Simulation summary

With PBEsol, we obtain for a neutral O interstitial in KTl in Cmce, No. 64 (24-atom supercell, Tl-rich conditions) a ΔEf of -2.37 eV. Calculations on a neutral missing Ti atom (next to 4 Cu and 8 Ti) in Ti3Cu in P4/mmm, No. 123 (32-atom supercell, Cu-rich conditions) with HSE06 (remark: doubtful: it includes the strain energy of another functional's geometry) yield a ΔEf of 2.38 eV. Calculations on a neutral missing Hf atom (site 2 of 3) in Hf5NbRu6 in Immm, No. 71 (24-atom cell, chemical potentials of the pure elements) with SevenNet-l3i5 (machine-learned potential) yield a ΔEf of 2.53 eV. Calculations on a neutral missing Rh atom in MnRhAsO in P4/nmm, No. 129 (32-atom cell, chemical potentials of the pure elements) with PBEsol yield a ΔEf of 2.22 eV. Calculations on a neutral Cu interstitial in SrCuNiF6 in C2 (27-atom cell, from the pure elements) with r2SCAN yield a ΔEf of 1.71 eV. With PET-OMAD-S (machine-learned potential), we obtain for neutral antisite Al on the Y sublattice in Y2Cu4GaAl3 in P-4m2, No. 115 (30-atom cell, chemical potentials of the pure elements) a ΔEf of 2.84 eV. Calculations on a neutral Pt-on-B antisite in CaPt2B2C in I4/mmm (30-atom cell, from the pure elements) with r2SCAN+SOC (remark: doubtful: it includes the strain energy of another functional's geometry) yield a ΔEf of 2.99 eV. Calculations on a neutral missing Nb atom (next to 8 Nb) in TiNb3 in Fm-3m, No. 225 (32-atom supercell, Ti-rich conditions) with r2SCAN+SOC (remark: doubtful) yield a ΔEf of 1.55 eV. Calculations on neutral antisite As on the Ca sublattice in CaScAsO in Pmma, No. 51 (32-atom cell, chemical potentials of the pure elements) with vdW-DF-cx (remark: doubtful: it includes the strain energy of another functional's geometry) yield a ΔEf of 5.02 eV. With r2SCAN-L, we obtain for a neutral missing S atom (site 3 of 5) in TiSn3S5Se3 in P1, No. 1 (24-atom cell, chemical potentials of the pure elements) (remark: doubtful: it includes the strain energy of another functional's geometry) a ΔEf of 1.62 eV. With SevenNet-0 (machine-learned potential), we obtain for a neutral H interstitial in Ti2Se3 in R-3, No. 148 (30-atom supercell, Ti-rich conditions) a ΔEf of 0.57 eV. Calculations on a neutral missing Te atom (next to 3 Cd and 1 Mg) in MgCd3ZnTe5 in Cm, No. 8 (30-atom cell, chemical potentials of the pure elements) with LDA (remark: doubtful) yield a ΔEf of 2.65 eV.